Within rev-vdW-DF2, atomic F surface species on the Al-terminated (110) face of Al3Ti (remark: this method missed its lab check) is found to have an adsorption energy ΔE_ads (exothermic negative) of -5.39 eV and an energy of formation from HF(g) and H2(g) of -1.50 eV.
MoH2Cp2 adsorbed on Mo(321) was studied in r2SCAN+rVV10//rev-vdW-DF2 (remark: the same calculation in rev-vdW-DF2 missed its lab check), where its adsorption energy ΔE_ads (exothermic negative) equals -5.07 eV and its energy of formation from Mo(s), CH4(g) and H2(g) equals 8.11 eV.
β-phase Si3N4(0001) with 6.0 NH2 and 6.0 NH per square nanometre and BF3 adsorbed on it (adsorbed as the whole molecule, 0.67 per square nanometre) was studied in rev-vdW-DF2//r2SCAN+rVV10 (remark: not checked against measurements), where its adsorbate binding energy E_b (more negative = stronger binding) equals -1.34 eV.
SiHF3_ads on rhodium (211) was studied in RPBE//rev-vdW-DF2 (remark: the same calculation in rev-vdW-DF2 missed its lab check; some starts fell apart, so it may be short-lived), where its adsorption energy ΔE_ads (exothermic negative) equals 0.14 eV and its energy of formation from HF(g), SiH4(g) and H2(g) equals -3.38 eV.